Computed values

## gaseous PMe2Ph, name: dimethyl(phenyl)phosphine
ωB97M-V//ωB97X-D3(BJ) results
cation relaxation energy (E_relaxed − E_neutral geometry): -0.67 eV

## β-Si3N4 in P63/m, C on Si's site, charge +1, spin 1/2, about Cs symmetry, nucleus: Si with 4 N at 1.73 to 1.75 Å, 3.35 Å from the atom with the most spin, mean of 2 alike
DD-PBE0 on HSE06 geometries results
remark: the isotropic part lacks core polarization
isotropic HFCC of ²⁹Si: 2.68 MHz
anisotropic ²⁹Si hyperfine constant b (A∥ = a + 2b): -0.60 MHz

## non-crystalline InGaZnO4 formed by cooling at 270 kelvin per picosecond, In atom (with a share of the trapped electrons; neighbours O at 2.02, 2.09 and 2.29 Å; nearest metal Zn at 2.68 Å; 1.43 Å from the defect) at an O vacancy (charge 0; the missing O was bonded to 1 In and 3 Zn; nearest metals In at 1.4 Å, Zn at 1.7 Å, Zn at 2.1 Å, Zn at 2.4 Å and Ga at 3.7 Å)
r2SCAN results
remark: a learned potential made the glass
number of s electrons gained within the atom's sphere on introducing the defect: 0.15

## reaction Mo((CH3)3CN)(N(CH3)2)* → Mo((CH3)3CN)* + N(CH3)2* on Mo(321)
harmonic transition-state theory on rev-vdW-DF2 results
remark: this method missed its lab check on barriers; a ligand is bound by another atom than usual
lg(k_fwd/s⁻¹) at 200 °C: 4.4
lg(k_fwd/s⁻¹) at 300 °C: 6.1
lg(k_fwd/s⁻¹) at 400 °C: 7.2

## gaseous Ga(OH)2, name: dihydroxogallium
ωB97M-V//ωB97X-D3(BJ) results
Ga(4s) character of the attached electron's orbital at the anion's equilibrium geometry: 46 %
O(2p) character of the attached electron's orbital at the anion's equilibrium geometry: 25 %
Ga(4p) character of the attached electron's orbital at the anion's equilibrium geometry: 19 %
share of the attached electron's orbital in the relaxed anion not accounted for by the isolated atoms' occupied shells: 7 %
r_rms (added-electron orbital, anion at its optimized geometry): 1.9 Å

## gas-phase reaction P(NEtMe)3 → PH(NEtMe)2 + MeN=CHMe
ωB97M-V//PBE0-D3(BJ) results
remark: not checked against measurements
single-step barrier height in enthalpy at 298 K: 275.8 kJ mol⁻¹
one-step activation free energy at 298 K and 1 bar: 275 kJ mol⁻¹
one-step activation free energy at 500 K and 1 bar: 275 kJ mol⁻¹
one-step activation free energy at 700 K and 1 bar: 274 kJ mol⁻¹

## (101) surface of α-cristobalite SiO2 with 4.9 Q³ silanols/nm², band of the bend of OH bonded to Si (mixed with the Si-O stretch of OH bonded to Si; the 2nd highest in wavenumber of 3 such; 4 modes per cell) at the reacting site after the step Hf-O-H* + ZrCl4 → Hf-O-ZrCl3* + HCl (earlier: HfCl4 binds at O-H and loses Cl as HCl, then H2O replaces the grafted group's Cl with OH, releasing HCl (three times)), A_cell = 1.6 nm²
rev-vdW-DF2 results
remark: such values missed their lab check in r2SCAN+rVV10; the product may have lower forms
intensity-weighted band center in the harmonic approximation: 918 cm⁻¹

## GaF3(01-12) slab at its fivefold-coordinated site, ligand transfer F* + HCl → Cl* + HF, which hands Cl to a top Ga atom (originally bonded to 5 F), A = 2.01 nm² per surface cell
HSE06-D3(BJ)//r²SCAN+rVV10 results
remark: not checked against measurements; the ligand ends on another atom
energy change of reaction, separated reactants to products after desorption: -0.31 eV

## niobium carbide in Fm-3m, No. 225, Mo_Nb
PBEsol on r²SCAN geometries results
remark: not checked against measurements; the ideal crystal is unstable in this method
solution energy of Mo relative to bulk Mo and bulk Nb: 1.46 eV

## self-trapped holes (a peroxide at charge +2) in amorphous In-Ga oxide (In:Ga = 1:1), Fermi level at the conduction band minimum, against the perfect film
HSE06 (relaxed in HSE06) results
remark: a learned potential made the glass; not checked against measurements, and a related check on crystals missed
standard deviation over sites at the top of the valence band of the formation energy (charge +2): 0.51 eV
standard deviation over sites at the top of the valence band of the formation energy (charge +1): 0.20 eV

## bare, unpassivated (110) RuAl, Cl atom (bonded to W) of intact adsorbed WCl5, coverage 1.00 × 10¹⁴ cm⁻²
RPBE ΔSCF on r²SCAN+rVV10 geometries results
remark: not checked against measurements; at best metastable, as a reacted form is lower; a charge-transfer final state, so the main line may lie higher
Cl 2p3/2 BE shift (after adding the work function of the surface without adsorbates, reference: Cl attached to H in HCl vapor): -5.40 eV

## H adsorbed on Cu(100), 1.7 hydrogen atoms per square nanometre, energetically most favourable site
r²SCAN+rVV10 on rescaled rev-vdW-DF2 geometries results
remark: the same calculation in rev-vdW-DF2 missed its lab check on pure metals
H binding energy on the surface relative to half a gas-phase H2 molecule (negative if exothermic): -0.25 eV

## gaseous SiF2(OH), name: difluoro(hydroxo)silicon
r²SCAN-D4//ωB97X-D3(BJ) results
remark: not checked against measurements
vertical ionization potential: 9.78 eV
ionization energy (adiabatic): 8.36 eV
vertical electron affinity EA_v: 1.03 eV
AEA: 1.79 eV
E(neutral) − E(anion) at the anion's equilibrium geometry: 2.68 eV

## gaseous HfCl3(O2CH)⁺, doublet, cation of: trichloro(formato)hafnium
ωB97X-D3(BJ) results
maximum Cl-Hf-O angle: 134 °
oxygen–hafnium–oxygen angle: 62 °

## rutile TiO2 with 2 Ti replaced by Al and 1 oxygen vacancy in a supercell of 16 formula units, lowest arrangement found, (101) film clamped to the lattice of IrO2, space group Cm, the ideal rutile cell's axes, single domain at 0 K and fixed strain
LDA results
remark: the same calculation in r2SCAN+rVV10 missed its lab check; the rutile cell can't hold a distortion that may lower it; functionals give different space groups; for one orientation of the dopants; the cell is polar, so this may be a frozen ferroelectric's response; undoped rutile TiO2 comes out much too soft
orientationally averaged static dielectric constant: 165
out-of-plane ε(0): 272
zero-frequency relative permittivity along a: 80.7
static dielectric constant along b: 67.4
total (ionic + electronic) dielectric constant in the c direction: 348

## gaseous acac, name: the neutral radical of the acetylacetonato ligand
binary-encounter-Bethe (BEB) theory on Hartree-Fock orbitals with an ωB97M-V threshold results
maximum total electron ionization cross section σ_max: 12.9 Å²